{"compound": "NiPtO4", "space_group": "#65", "method": "r2SCAN+U", "resistivity–mean free path product along the worst axis [×10⁻¹⁶ Ω m²]": 779}
{"compound": "Ca4YAg5", "space_group": "#123", "method": "r2SCAN", "resistivity–mean free path product along the worst axis [×10⁻¹⁶ Ω m²]": 13.5}
{"compound": "YCoSiN", "space_group": "#129", "method": "r2SCAN", "resistivity–mean free path product along the worst axis [×10⁻¹⁶ Ω m²]": 19.0}
{"compound": "YCu3Ga4", "space_group": "#123", "method": "r2SCAN", "resistivity–mean free path product along the worst axis [×10⁻¹⁶ Ω m²]": 21.1}